Task: estimate the RPBE ΔSCF on r2SCAN+rVV10 geometries result for a surface Mo atom (bonded to 10 Mo, and to F of the adsorbate; level with the adsorbate-free surface's top heavy atom; one of 8 alike) beside the adsorbed product of the step WF5* → WF4* + F* (earlier: WF6 dissociates at its bond to F) on bare Mo(110) (coverage 0.89 per nm²) (remark: its lab check passed, but had no case like this; the product may have lower forms).
Answer: Fermi-referenced Mo 3d5/2 XPS binding energy calibrated to a single measured peak 227.85 eV and ΔE$_B$(Mo 3d5/2) relative to the substrate line -0.05 eV